## Fe2Ga (Cmmm)
PBEsol results
average volume per atom: 11.8 Å3/atom

## ZnSiBr6, isolated sheet
PBEsol results
valence band maximum below the vacuum level: 6.74 eV

## TiMo2NbS8 (P3m1), -3% uniaxial strain along [1-100], other dimensions held
optB88-vdW results
DOS within ~0.4 eV of EF: 0.276 states/eV per atom
strain energy per atom: 10.15 meV/atom
uniaxial tensile stress (negative in compression): -5.978 GPa

## TaZr2N3 (I4/mmm)
r²SCAN results
average volume per atom: 11.6 Å3/atom

## VPbS2 (P63/mmc), -3% biaxial strain in the (11-20) plane
WC results
calculated band gap Eg: 0.00 eV

## CoNi3Si8 (Imma)
LDA results
formation enthalpy: -0.54 eV/atom

## LaIrGe (I41md), +0.8% uniaxial strain along [001]
r²SCAN results
calculated band gap Eg: 0.00 eV
lab value: unstrained LaIrGe (tI12 (LaPtSi), I41md): band gap = 0 eV (a metal, no gap)

## ScBP2 (P-3m1), +0.75% uniaxial strain along [0001]
PBE+D3(BJ) results
unit-cell parameter a: 3.214 Å
unit-cell parameter c: 12.44 Å
density ρ: 3.515 g cm⁻³
average nearest-neighbor distance: 2.167 Å
shortest bond length from Sc to its first coordination sphere: 2.591 Å
maximum first-shell Sc–neighbour separation r_max: 2.745 Å

## LiAlNb2O6 (Pmm2), at 6 GPa
LAK results
DOS within ~0.2 eV of EF: 0.280 states/eV per atom

## ordered Ba0.5Sr0.5Hf0.5Ti0.5O3 (Pmmm), -3% uniaxial strain along [001]
PBE0+D3(BJ) results
calculated min. direct gap: 4.635 eV

## Sc4InN5 (R-3m), +1.5% biaxial strain in the (0001) plane
PBEsol results
perpendicular strain ε⊥ along the (0001) normal: -0.737 %

## PdSe (P42/m), +2% uniaxial strain along [100]
PBEsol results
calculated band gap Eg: 0.00 eV
lab value: unstrained PdSe (P42/m): band gap = 0.2 eV (thermal gap)